Sr6SeTe5 in C2/m, (010) surface, 6.9 Å film
functional: GGA-PBEsol
calculated smallest direct gap: 1.031 eV

Mg3Pd2Ag3 in No. 189, neutral magnesium vacancy, 24-atom cell
functional: HISS
D(E) averaged from about 0.4 eV below to about 0.4 eV above EF: 0.259 states/eV per atom

Na2NiFeF7 weberite, neutral krypton interstitial, 44-atom cell
functional: PBEsol+DMFT
remark: not the ground state
maximum PM-phase persistent d-shell moment: 4.833 Bohr magnetons
highest instantaneous on-site magnetic moment of the d electrons: 4.849 Bohr magnetons

YGeBi in No. 63
functional: r²SCAN
remark: doubtful
D(E) averaged from about 0.4 eV below to about 0.4 eV above EF: 0.331 states/eV per atom

B4PAsSb2 in No. 160, neutral boron vacancy (next to 3 P and 1 Sb), 32-atom cell
functional: MGGAC
calculated maximum gap around the Fermi energy: 0.433 eV
calculated HOMO-LUMO energy gap ΔEHL: 0.000 eV

Pb7S2Se5 in No. 12, neutral selenium vacancy (site 1 of 3), 42-atom cell
functional: r2SCAN+rVV10
calculated maximum gap around the Fermi energy: 0.391 eV
calculated HOMO-LUMO energy gap ΔEHL: 0.391 eV

rhombohedral LaGaO3, tin on the gallium site, 1 in 8
functional: BEEF-vdW
calculated maximum gap around the Fermi energy: 2.808 eV
calculated HOMO-LUMO energy gap ΔEHL: 0.000 eV
measured: undoped LaGaO3 (orthorhombic perovskite, Pnma): band gap = 4.4 eV

K2AlF6, (10-10) film, about 10 Å thick (on the ordered crystal's own axes)
functional: r²SCAN
calculated energy gap: 0.00 eV